{"compound": "hcp Ru", "space_group": "P63/mmc", "system": "(10-10) surface, 11.8 Å film", "method": "PBEsol", "work function [eV]": 4.68, "experimental value": "work function = 4.6 eV (single crystal, (10-10) face, recommended from several methods)"}